Within DFT (r2SCAN), YPt2Au (P4/mmm, #123) is found to have an elastic stiffness C11 of 220 GPa, an elastic stiffness C12 of 146 GPa, an elastic stiffness C13 of 126 GPa, an elastic stiffness C33 of 248 GPa, an elastic stiffness C44 of 50.1 GPa and an elastic stiffness C66 of 80.2 GPa.

Within DFT (r2SCAN), CaNiPtGe2 (I-4m2, #119) is found to have an elastic stiffness C11 of 159 GPa, an elastic stiffness C12 of 50.7 GPa, an elastic stiffness C13 of 83.7 GPa, an elastic stiffness C33 of 164 GPa, an elastic stiffness C44 of 42.5 GPa and an elastic stiffness C66 of 8.4 GPa.

Sc4PtAu3 (Pmmm, #47) was studied in DFT (r2SCAN), where its elastic stiffness C44 equals 29.0 GPa, its elastic stiffness C55 equals 53.8 GPa and its elastic stiffness C66 equals 53.2 GPa.

Within DFT (r2SCAN), Y3Pd7 (C2/m, #12) is found to have an elastic stiffness C11 of 167 GPa, an elastic stiffness C12 of 102 GPa, an elastic stiffness C13 of 80.5 GPa, an elastic stiffness C22 of 169 GPa, an elastic stiffness C23 of 101 GPa and an elastic stiffness C33 of 200 GPa.